Simulation summary

At the HSE06 level, Fr2RbBiH2F4 [I4/mmm] (remark: doubtful: the cell and its end members may not have kept one structure) shows an energy of mixing from Fr2RbBiF6 and Fr2RbBiH6 in the Fm-3m structure of 31.16 meV/atom.
According to PET-MAD-S 1.6 (machine-learned potential), Fr2RbBiH3F3 [Fmm2] (remark: doubtful: the cell and its end members may not have kept one structure) has an energy of mixing from Fr2RbBiF6 and Fr2RbBiH6 in the Fm-3m structure of 9.003 meV/atom.